Zr on Ga's site next to interstitial O in β-Ga2O3 (C2/m) (charge +1, on the Ga site with 6 O at 1.94 to 2.07 Å and the O site with 3 Ga at 1.84 to 1.94 Å) was studied in DFT (r2SCAN) (remark: such values missed their lab check, which had only other elements), where its initial-state Ga 2p binding-energy shift from the perfect crystal (one atom 2.6 Å from the defect's centre) equals 0.75 eV, its initial-state Ga 2p binding-energy shift from the perfect crystal (one atom 2.8 Å from the defect's centre) equals 0.36 eV, its initial-state Ga 2p binding-energy shift from the perfect crystal (one atom 3.0 Å from the defect's centre) equals 0.52 eV and its initial-state Ga 2p binding-energy shift from the perfect crystal (one atom 3.9 Å from the defect's centre) equals 0.31 eV.